Calculated properties

| Formula | System | Method | min. Hf-I bond distance [Å] | Distance from Hf to its farthest bonded I neighbor [Å] | Δz above the uppermost heavy atom of the adsorbate-free surface [Å] |
|---|---|---|---|---|---|
| Ru(0001) with one fcc-bound H atom per top-layer Ru atom | Hf atom (in a molecule with no bond to the surface; bonded to 4 I) of intact adsorbed HfI4, coverage 0.99 per nm² | r2SCAN+rVV10 | 2.66 | 2.67 | 4.9 |